Computed values

formula	symmetry	system	method	remark	result
NbWMo(010) surface	Fmm2, #42	9.0 Å slab	DFT (r2SCAN)	-	near-Fermi-level density of states (DOS, window half-width ≈ 0.2 eV) 0.698 states/eV per atom
CoFe	-	(001) film, about 8 Å thick ({110} on the underlying cubic axes)	DFT (r2SCAN)	-	near-Fermi-level density of states (DOS, window half-width ≈ 0.2 eV) 0.780 states/eV per atom; spin polarization around the Fermi energy -67.01 %; maximum site-projected spin moment 2.870 Bohr magnetons
RuPd$_2$NiGe$_2$(001) surface	P$\bar{4}$m2, #115	19.2 Å slab	DFT-LDA	-	near-Fermi-level density of states (DOS, window half-width ≈ 0.2 eV) 0.850 states/eV per atom
HfSiTe	P4/nmm	(100) surface, 9.1 Å film	DFT (r2SCAN)	-	near-Fermi-level density of states (DOS, window half-width ≈ 0.2 eV) 0.515 states/eV per atom
niobium tungsten telluride NbWTe4	Cm	atomically thin sheet, 4 layers	DFT (r2SCAN)	-	near-Fermi-level density of states (DOS, window half-width ≈ 0.2 eV) 0.450 states/eV per atom
ThFe$_2$CSi(100) surface	Cmcm, #63	7.7 Å slab	DFT (PBEsol)	-	near-Fermi-level density of states (DOS, window half-width ≈ 0.2 eV) 0.848 states/eV per atom; spin polarization around the Fermi energy -26.87 %; maximum site-projected spin moment 1.039 Bohr magnetons
Mg$_3$Cd	-	(111)-oriented slab, approximately 13 Å thick	RPBE	-	near-Fermi-level density of states (DOS, window half-width ≈ 0.2 eV) 0.432 states/eV per atom
hcp Rh(0001) surface	P6$_3$/mmc, #194	6.5 Å slab	DFT (PBE)	-	near-Fermi-level density of states (DOS, window half-width ≈ 0.2 eV) 2.079 states/eV per atom
Ti$_4$CN$_3$(110) surface	P4/mmm, #123	10.7 Å slab	DFT-LDA	-	near-Fermi-level density of states (DOS, window half-width ≈ 0.2 eV) 0.453 states/eV per atom
RuCoNiCu	I-4m2	(100) surface, 7.1 Å film	DFT-LDA	-	near-Fermi-level density of states (DOS, window half-width ≈ 0.2 eV) 1.629 states/eV per atom
Fe$_2$AsCl	P4mm, #99	two-dimensional structure, thickness of 2 layers	DFT-LDA	-	near-Fermi-level density of states (DOS, window half-width ≈ 0.2 eV) 0.551 states/eV per atom; spin polarization around the Fermi energy 22.27 %; maximum site-projected spin moment 2.275 Bohr magnetons
MoReSe$_4$	Cm, #8	two-dimensional structure, 1L	PBE+D3(BJ)	-	near-Fermi-level density of states (DOS, window half-width ≈ 0.2 eV) 0.415 states/eV per atom
GeP$_3$(10$\bar{1}$1) surface	R$\bar{3}$m, #166	5.1 Å slab	DFT (PBEsol)	-	near-Fermi-level density of states (DOS, window half-width ≈ 0.2 eV) 0.221 states/eV per atom
eta-AuSn$_4$(110) surface	Ccce, #68	8.5 Å slab	DFT (r2SCAN)	doubtful	near-Fermi-level density of states (DOS, window half-width ≈ 0.2 eV) 0.400 states/eV per atom
CaBGeP(100) surface	P4/nmm, #129	10.0 Å slab	MS2	doubtful	near-Fermi-level density of states (DOS, window half-width ≈ 0.2 eV) 0.223 states/eV per atom
δ′-Ti$_2$N(001) surface	-	11.0 Å slab	DFT (PBE)	-	near-Fermi-level density of states (DOS, window half-width ≈ 0.2 eV) 0.639 states/eV per atom
CoTe$_2$	P$\bar{3}$m1, #164	two-dimensional structure, thickness of 2 layers	DFT-LDA	-	near-Fermi-level density of states (DOS, window half-width ≈ 0.2 eV) 0.612 states/eV per atom
W3ReS6Se2	Cm	sheet, 1 layer	PBE+D3(BJ)	-	near-Fermi-level density of states (DOS, window half-width ≈ 0.2 eV) 0.388 states/eV per atom
C49 TiSi$_2$(001) surface	Cmcm, #63	5.4 Å slab	DFT-LDA	-	near-Fermi-level density of states (DOS, window half-width ≈ 0.2 eV) 0.494 states/eV per atom
TiSi(100) surface	Cmmm, #65	14.5 Å slab	DFT (PBEsol)	-	near-Fermi-level density of states (DOS, window half-width ≈ 0.2 eV) 0.664 states/eV per atom
Pt$_2$CdZn	-	(110)-oriented slab, roughly 8 Å in thickness, outermost Cd sites occupied by In	DFT (r2SCAN)	-	near-Fermi-level density of states (DOS, window half-width ≈ 0.2 eV) 0.456 states/eV per atom
TaNiAl$_2$(100) surface	I$\bar{4}$m2, #119	9.4 Å slab	WC	-	near-Fermi-level density of states (DOS, window half-width ≈ 0.2 eV) 0.715 states/eV per atom
BaAl$_4$(100) surface	I4/mmm, #139	11.4 Å slab	DFT (r2SCAN)	doubtful	near-Fermi-level density of states (DOS, window half-width ≈ 0.2 eV) 0.391 states/eV per atom
cubic SiP$_2$(001) surface	-	11.4 Å slab	DFT (PBE)	-	near-Fermi-level density of states (DOS, window half-width ≈ 0.2 eV) 0.095 states/eV per atom
LaY(11$\bar{2}$0) surface	R3m, #160	3.7 Å slab	DFT (PBEsol)	-	near-Fermi-level density of states (DOS, window half-width ≈ 0.2 eV) 2.546 states/eV per atom
NbS$_2$	P$\bar{3}$m1, #164	two-dimensional structure, thickness of 4 layers	PBE+D2	-	near-Fermi-level density of states (DOS, window half-width ≈ 0.2 eV) 0.553 states/eV per atom
CoPdNi	-	(11-20) film, about 8 Å thick, with Pt for the outermost Pd	PW91	-	near-Fermi-level density of states (DOS, window half-width ≈ 0.2 eV) 1.218 states/eV per atom; spin polarization around the Fermi energy -73.06 %; maximum site-projected spin moment 2.053 Bohr magnetons
PbSnSe$_3$	P3m1, #156	two-dimensional structure, 1L	rev-vdW-DF2	-	near-Fermi-level density of states (DOS, window half-width ≈ 0.2 eV) 0.354 states/eV per atom
Sn	Fm-3m	(111) surface, 8.2 Å film	DFT-LDA	-	near-Fermi-level density of states (DOS, window half-width ≈ 0.2 eV) 0.555 states/eV per atom
NiSi(001) surface	Pmmn, #59	14.0 Å slab	DFT (r2SCAN)	-	near-Fermi-level density of states (DOS, window half-width ≈ 0.2 eV) 0.359 states/eV per atom
Mn$_2$VSbTe$_5$	P3m1, #156	-	PBE+D3(BJ)	-	near-Fermi-level density of states (DOS, window half-width ≈ 0.2 eV) 0.638 states/eV per atom; spin polarization around the Fermi energy 56.84 %; maximum site-projected spin moment 4.080 Bohr magnetons
SnSi2CGe2	Imm2	-	DFT (PBE)	-	near-Fermi-level density of states (DOS, window half-width ≈ 0.2 eV) 0.233 states/eV per atom